Pb-alloyed RP Sr5Ti4O13 (1 Sr → Pb per 2 f.u.) (at zero stress, P1 phase, undistorted RP axes with a ≤ b) was studied in PBEsol (remark: not checked against measurements; the cell is polar, so this may be a frozen ferroelectric's response; includes local shifts around the defects), where its polarization P from ionic displacements and formal charges equals 3.9 μC cm⁻². Within r2SCAN+rVV10, perovskite PbTiO3 ((110) film at 0% biaxial strain, space group P1, pseudocubic axes a ≤ b) (remark: not checked against measurements; the cell is polar, so this may be a frozen ferroelectric's response) is found to have a polarization P from ionic displacements and formal charges of 53.2 μC cm⁻². an anatase cell of 16 TiO2 units with 1 B and 1 Ta occupying Ti positions (lowest-energy config. found, stress σ = 0, s.g. P1, ideal anatase axes a ≤ b) was studied in LDA (remark: not checked against measurements; the cell is polar, so this may be a frozen ferroelectric's response; includes local shifts around the defects), where its polarization P from ionic displacements and formal charges equals 11.3 μC cm⁻². Within r2SCAN+rVV10, a perovskite SrTiO3/SrHfO3 (110) superlattice (2+2 cation planes per period, relaxed, P1c1, axes of the pseudocubic cell with a ≤ b) (remark: not checked against measurements; the cell is polar, so this may be a frozen ferroelectric's response; omits the quantum motion that keeps real SrTiO3 non-polar) is found to have a polarization P from ionic displacements and formal charges of 11.8 μC cm⁻². Within r2SCAN+rVV10, perovskite CaTiO3 with 1 Mg for Ti and 2 Nb for Ti in 8 formula units (lowest arrangement found, stress-free, space group P1, pseudocubic axes a ≤ b ≤ c) (remark: not checked against measurements; the cell is polar, so this may be a frozen ferroelectric's response; includes local shifts around the defects) is found to have a polarization P from ionic displacements and formal charges of 4.8 μC cm⁻². Within LDA, perovskite SrTiO3 with 1 Na for Sr and 1 Ta for Ti in 8 formula units (one quasi-random cell, stress-free, space group Cm, pseudocubic axes a ≤ b ≤ c) (remark: not checked against measurements; the cell is polar, so this may be a frozen ferroelectric's response; its symmetry isn't settled; omits the quantum motion that keeps real SrTiO3 non-polar; includes local shifts around the defects) is found to have a polarization P from ionic displacements and formal charges of 10.3 μC cm⁻². Within r2SCAN+rVV10, perovskite-type BaTiO3 in which niobium replaces 1 of the titanium atoms and nitrogen replaces 1 of the oxygen atoms in 8 formula units (minimum-energy configuration among those sampled, fully optimized, Cm symmetry, a ≤ b ≤ c in pseudocubic notation) (remark: not checked against measurements; the cell is polar, so this may be a frozen ferroelectric's response; includes local shifts around the defects) is found to have a polarization P from ionic displacements and formal charges of 25.2 μC cm⁻². Within PBEsol, rutile-phase TiO2 containing 2 Y in place of Ti and 1 vacant O site per 8 formula units (lowest arrangement found, (110) film clamped to the lattice of SnO2, space group Imm2, the ideal rutile cell's axes a ≤ b) (remark: not checked against measurements; for one orientation of the dopants; the film keeps a shear from its dopants' order; undoped rutile TiO2 comes out much too soft; includes local shifts around the defects) is found to have a polarization P from ionic displacements and formal charges of 11.6 μC cm⁻². perovskite-type SrZrO3 incorporating 1 Al on the Zr sublattice and 1 H in the interstices per 8 formula units (lowest-energy configuration found, zero stress, space group P1, pseudocubic axes with a ≤ b ≤ c) was studied in PBEsol (remark: not checked against measurements; the cell is polar, so this may be a frozen ferroelectric's response; includes local shifts around the defects), where its polarization P from ionic displacements and formal charges equals 1.2 μC cm⁻². Within LDA, defective BaZrO3 in the perovskite structure with 1 O vacancy and 2 Zr-site Y per 8 f.u. (lowest-total-energy arrangement found, relaxed lattice and positions, Pmm2, c ≥ b ≥ a in pseudocubic axes) (remark: not checked against measurements; the cell is polar, so this may be a frozen ferroelectric's response; includes local shifts around the defects) is found to have a polarization P from ionic displacements and formal charges of 2.6 μC cm⁻². Within r2SCAN+rVV10, a (111) superlattice of perovskite SrTiO3 and BaZrO3 (2 and 2 cation planes in turn, stress-free, space group P1, pseudocubic axes a ≤ b ≤ c) (remark: not checked against measurements; functionals disagree on how polar it is; the cell is polar, so this may be a frozen ferroelectric's response; omits the quantum motion that keeps real SrTiO3 non-polar) is found to have a polarization P from ionic displacements and formal charges of 1.4 μC cm⁻². perovskite-type KTaO3 ((111) film at +2% biaxial strain, space group Cm, pseudocubic axes a ≤ b ≤ c) was studied in PBEsol (remark: not checked against measurements; functionals disagree on how polar it is; the cell is polar, so this may be a frozen ferroelectric's response; the soft mode is very sensitive to the pseudopotentials), where its polarization P from ionic displacements and formal charges equals 12.2 μC cm⁻². Ruddlesden-Popper Sr5Ti4O13 with 1 K for Sr and 1 Ta for Ti in 2 formula units (lowest arrangement found, stress-free, space group C2, the ideal Ruddlesden-Popper cell's axes a ≤ b) was studied in r2SCAN+rVV10 (remark: not checked against measurements; the cell is polar, so this may be a frozen ferroelectric's response; includes local shifts around the defects), where its polarization P from ionic displacements and formal charges equals 4.9 μC cm⁻². Within PBEsol, perovskite BaTiO3 with 4 La for Ba and 4 Ga for Ti in 8 formula units (one quasi-random cell, stress-free, space group Cc, pseudocubic axes a ≤ b ≤ c) (remark: not checked against measurements; the cell is polar, so this may be a frozen ferroelectric's response; includes local shifts around the defects) is found to have a polarization P from ionic displacements and formal charges of 6.5 μC cm⁻². Within r2SCAN+rVV10, perovskite BaZrO3 with 1 Zn for Zr and 1 O vacancy in 8 formula units (lowest arrangement found, stress-free, space group Cm, pseudocubic axes a ≤ b ≤ c) (remark: not checked against measurements; the cell is polar, so this may be a frozen ferroelectric's response; its symmetry isn't settled; includes local shifts around the defects) is found to have a polarization P from ionic displacements and formal charges of 5.0 μC cm⁻². rock-salt BaO with 4 Ca for Ba in 16 formula units (one quasi-random cell, stress-free, space group P1, pseudocubic axes a ≤ b ≤ c) was studied in PBEsol (remark: not checked against measurements; the cell is polar, so this may be a frozen ferroelectric's response; includes local shifts around the defects), where its polarization P from ionic displacements and formal charges equals 16.8 μC cm⁻².